Computed values

At the r²SCAN level, cubic platinum dialuminide (space group Fm$\bar{3}$m, #225) (fluorite-type structure, under a constant hydrostatic tension of 2 GPa, in shear on (001) along [110], other stresses relaxed, stress and strain counted from the hydrostatic state) shows a true (Cauchy) shear stress when sheared by 1.4% of 0.71 GPa, a true (Cauchy) shear stress when sheared by 3.5% of 1.68 GPa, a true (Cauchy) shear stress when sheared by 7% of 3.43 GPa and a true (Cauchy) shear stress when sheared by 10.5% of 5.06 GPa.
At the rev-vdW-DF2 level, AlH(CH3)2 adsorbed on Al-terminated γ-TiAl(110) precovered with 17.5 Al per nm² (1.37 nm² cell) (remark: this method missed its lab check on clean surfaces; an adsorbed state may be short-lived) shows a binding energy to the surface (negative if bound) of -1.40 eV and a change in E$_{ads}$ with respect to the pristine surface (positive = less strongly bound) of 0.19 eV.
At the optB88-vdW//rev-vdW-DF2 level, the reaction Al(CH3)3* → Al(CH3)2* + CH3* on Al-terminated RuAl(100) precovered with 1.9 chd per nm² (1.61 nm² cell, chd: 1,3-cyclohexadiene) (remark: the same calculation in rev-vdW-DF2 missed its lab check on clean surfaces' barriers; the program warned about an electronic state) shows a transition-state energy relative to the separately adsorbed products of 0.67 eV.
According to r2SCAN+rVV10, initially bare Ir(111), after adsorbing 11.8 H per nm² (0.76 nm² cell) has an average H–Ir bond length of added H bonded to 1 Ir of 1.584 angstrom.
According to rev-vdW-DF2, the elementary step CF$_{4}$* + * → CF$_{3}$* + F* on Rh(100) (remark: this method missed its lab check; the program warned about an electronic state) has an activation barrier relative to the adsorbed reactant of 1.77 eV and an apparent activation energy relative to the gas-phase reactant of 1.62 eV.
According to binary-encounter-Bethe (BEB) theory on G0W0 levels//ωB97X-D3(BJ), gaseous ZnCl(OSiH3) (name: chloro(siloxo)zinc) (remark: this method missed its lab check) has a σ$_{max}$ (total electron-impact ionization) of 11.5 Å².
At the PBEsol ΔSCF on r2SCAN+rVV10 geometries level, an Al atom (bonded to 3 Cl, and to 2 O of the surface) of intact adsorbed AlCl3 on bare monoclinic HfO2(001) (coverage 0.95 per nm²) (remark: not checked against measurements; the surface is metastable, as it has a lower form; at best metastable, as a reacted form is lower) shows an Al 2p3/2 chemical shift referenced to the aluminum atom bonded to 3 Cl in the free AlCl$_{3}$ molecule of -2.84 eV.
At the r²SCAN level, an O atom (neighbours Zn at 1.98 Å (which has 4 O), Zn at 2.01 Å (2 O), In at 2.19 Å (6 O), In at 2.26 Å (5 O); 2.77 Å from the defect) at an O vacancy with one H 2.1 Å away (charge 0; as H on metal; the missing O was bonded to 1 In, 1 Ga and 2 Zn; the metals nearest to the vacant site are Zn at 1.6 Å, Zn at 1.9 Å, In at 2.2 Å, Ga at 3.0 Å and Ga at 3.5 Å) in amorphous indium gallium zinc oxide with an atomic ratio of In:Ga:Zn = 1:1:2 (remark: not checked against measurements; a learned potential made the glass; it may ionize in a larger cell; this form is never the stable one in HSE06) shows an isotropic hyperfine interaction constant of the ¹⁷O nucleus of -26.9 MHz, a principal ¹⁷O hyperfine coupling constant of smallest magnitude of -19.8 MHz, an intermediate-magnitude principal component of the oxygen-17 hyperfine interaction of -20.0 MHz and a ¹⁷O hyperfine coupling A$_{zz}$ (largest-magnitude principal value) of -40.9 MHz.
At the HSE06 level, a Si dangling bond (backed by three N) with Sb in place of the Si near the interface of Si3N4 on the polar faces of GaN (1.0 Å into the amorphous Si3N4 from interface 2, the N face, (000-1), of GaN against Si3N4) (remark: one site in one model) shows a total spin magnetization in charge state -2 of 0.00 Bohr magnetons, a nearest-neighbor distance of the Sb atom, to N, charge state -2 of 2.128 angstrom and a q$_{IAO}$(Sb), charge state -2 of 0.51 e.
According to HSE06 on r2SCAN geometries, an In atom (bonded to 6 O; to 7 O without the defect; 2.38 Å from the defect) at an O vacancy (charge +2; the missing O was bonded to 2 In and 2 Ga; nearest metals Ga at 2.3 Å, In at 2.4 Å, Ga at 2.4 Å, In at 2.4 Å and Ga at 3.3 Å) in amorphous In-Ga-O with In:Ga = 1:2 (remark: such values missed their lab check, which had only other elements; a learned potential made the glass) has a nuclear quadrupole interaction constant C_Q(¹¹⁵In) of 131 MHz.
At the r²SCAN level, an H atom (of a hydroxyl; nearest O at 0.973 and 2.16 Å; its O has Ga at 1.84 Å (which has 4 O), Zn at 2.00 Å (4 O)) at interstitial H (charge +1; as a hydroxyl; nearest metals Ga at 2.5 Å, Zn at 2.6 Å, Ga at 3.2 Å, Zn at 3.3 Å and Ga at 3.3 Å) in amorphous Ga-Zn-O with Ga:Zn = 2:1 (remark: such values missed their lab check, which had only other elements; a learned potential made the glass; includes a lasting rearrangement of the glass) shows a C_Q (e²qQ/h) of ²H of 0.272 MHz and an EFG asymmetry parameter η of 0.07.
According to r²SCAN, interstitial H in non-crystalline Sn-Zn oxide of metal ratio Sn:Zn = 1:1 (155-atom sample no. 2) (remark: a learned potential made the glass; not checked against measurements; the RPA puts such levels lower in energy) has a trap depth below E$_{C}$ of the (+1/-1) level, with the energetically preferred site taken for each charge of -0.76 eV.
According to r2SCAN+rVV10, the reaction O-Ti(OMe)3* + H2O → O-Ti(OH)(OMe)2* + MeOH (co-reactant's ligand exchange; following O-H* + Ti(OMe)4 → O-Ti(OMe)3* + MeOH; the grafted Ti is bonded to one O and one OH of the surface) on (101) surface of α-cristobalite SiO$_{2}$ with 4.9 Q³ silanols per nm² (1.63 nm² cell) has a pre-reaction HOMO level of the slab relative to E$_{vac}$ of -6.81 eV, a slab LUMO energy relative to vacuum before the reaction step of -2.48 eV and a change in outward dipole moment per cell from the initial surface to the transition state of 0.26 e Å.
At the PBEsol level, Nb4 cluster adsorbed on clean TiC(100) (lowest form found, unreacted with the surface) (remark: the same calculation in r2SCAN+rVV10 missed its lab check; the program warned about an electronic state) shows a cluster binding energy per atom with respect to atoms in vacuum (> 0 if bound) of 6.52 eV.
According to HSE06, an O vacancy in the interfacial region between Al$_{2}$O$_{3}$ and the In-terminated InAs(001) substrate (0.4 Å into the amorphous Al2O3 from interface 1, the upper cation-terminated (001) face of InAs against Al2O3, total charge 0, reaction: the O vacancy + H2 → 2 H on its cations) (remark: one path at one site in one model; the H2 is bound to the site; an end point may not be fully relaxed; may include a change elsewhere in the stack; the reactants have a lower arrangement; not checked against measurements) has an initial-state energy relative to the isolated neutral site and gas-phase H$_{2}$ of 0.51 eV.
At the harmonic transition-state theory on rev-vdW-DF2 level, CH$_{3}$CH(CH$_{3}$)N* → CH$_{3}$CH(CH$_{2}$)N* + H* on Co/Si-terminated CoSi$_{2}$(110) (remark: this method missed its lab check on barriers) shows a log10 k$_{f}$(200 °C) in s⁻¹ of 1.3, a log10 k$_{f}$(300 °C) in s⁻¹ of 3.3, a log10 k$_{f}$(400 °C) in s⁻¹ of 4.6 and a base-10 logarithm of the per-site reverse rate constant in s⁻¹ at 300 °C and unit coverages of 6.7.